{"compound": "isolated B adatom on a 1T-HfS2 monolayer", "method": "r²SCAN+rVV10", "remark": "this method missed its lab check on barriers; may depend on the cell and k-mesh", "minimum activation energy for surface diffusion by hopping [eV]": 0.433}
{"compound": "one adsorbed Ag atom on a (0001)-oriented Ru substrate compressed by 1.5% along both in-plane directions", "method": "r²SCAN+rVV10", "remark": "not checked against measurements; the program warned about an electronic state", "minimum activation energy for surface diffusion by hopping [eV]": 0.065}
{"compound": "Ir monomer on monolayer WSe2", "method": "HSE06//r²SCAN+rVV10", "remark": "the same calculation in r2SCAN+rVV10 missed its lab check on barriers", "minimum activation energy for surface diffusion by hopping [eV]": 0.940}
{"compound": "single bismuth atom on the (110) face of rhodium", "method": "r²SCAN+rVV10", "remark": "this method missed its lab check on barriers; the slab's magnetism may be an artefact", "minimum activation energy for surface diffusion by hopping [eV]": 0.495, "hopping diffusion barrier E_hop along the next-easiest direction after the easiest [eV]": 1.336, "activation energy for adatom exchange with a surface atom [eV]": 1.129}
{"compound": "isolated manganese adatom on the (111) surface of copper subjected to 1.5% tensile biaxial strain", "method": "RPBE", "remark": "not checked against measurements", "minimum activation energy for surface diffusion by hopping [eV]": 0.029}
{"compound": "a single Ti adatom on W(110) under 1.5% of biaxial tension", "method": "r²SCAN+rVV10", "remark": "not checked against measurements", "minimum activation energy for surface diffusion by hopping [eV]": 0.511}
{"compound": "isolated Co adatom on a pseudomorphic Ru monolayer on Pt(111)", "method": "r²SCAN+rVV10", "remark": "not checked against measurements; the slab's magnetism may be an artefact; the added element's arrangement is assumed", "minimum activation energy for surface diffusion by hopping [eV]": 0.123}
{"compound": "a single Pt adatom on Mo(110) under 1.5% of biaxial compression", "method": "PBEsol", "remark": "not checked against measurements", "minimum activation energy for surface diffusion by hopping [eV]": 0.591}
{"compound": "a single O adatom on bare RuO2(110)", "method": "rev-vdW-DF2", "remark": "the same calculation in r2SCAN+rVV10 missed its lab check on barriers", "minimum activation energy for surface diffusion by hopping [eV]": 1.146}
{"compound": "single chlorine atom on the (110) face of silver", "method": "r²SCAN+rVV10", "remark": "this method missed its lab check on barriers", "minimum activation energy for surface diffusion by hopping [eV]": 0.018, "hopping diffusion barrier E_hop along the next-easiest direction after the easiest [eV]": 0.032}
{"compound": "single Cl adatom on bare CoSi2(111), ending in a Si-Co-Si trilayer", "method": "rev-vdW-DF2", "remark": "the same calculation in r2SCAN+rVV10 missed its lab check on barriers", "minimum activation energy for surface diffusion by hopping [eV]": 0.171}
{"compound": "Ta/RuAl(110) (single adatom, bare surface)", "method": "r²SCAN+rVV10", "remark": "this method missed its lab check on barriers; the program warned about an electronic state; the slab's magnetism may be an artefact", "minimum activation energy for surface diffusion by hopping [eV]": 1.729}